First-principles data

crystal	symmetry	method	result
F6 In1 Rb1 Sn1	#149	DFT-r2SCAN	effective mass of electrons in the (001) plane 1.2 m0; effective mass of electrons along the crystallographic c axis 0.98 m0
Cd1 Ge1 P2 Rb1	#2	r²SCAN+rVV10	electron occupation of the 4p subshell per rubidium atom 6.0; centroid of the occupied Rb 4p PDOS (E_VBM = 0) -11.46 eV; electron occupation of the 4d subshell per cadmium atom 10; centroid of the occupied Cd 4d PDOS (E_VBM = 0) -8.54 eV; electron occupation of the 4s subshell per germanium atom 1.3; centroid of the occupied Ge 4s PDOS (E_VBM = 0) -9.14 eV
Lu2TiO5	Pnma	DFT-r2SCAN	mean Lu Bader volume 11.9 Å³; mean Ti Bader volume 7.6 Å³; mean O Bader volume 14.2 Å³
La1 N1 O1 Sr1	#51	DFT-r2SCAN	V_zz at the Sr nucleus -2.72 ×10²¹ V/m²; (V_xx − V_yy)/V_zz at the Sr site 0.09; magnitude of the Sr quadrupole coupling constant 20.1 MHz; highest ν_NQR(Sr) 3.34 MHz; V_zz at the La nucleus 11.6 ×10²¹ V/m²; (V_xx − V_yy)/V_zz at the La site 0.61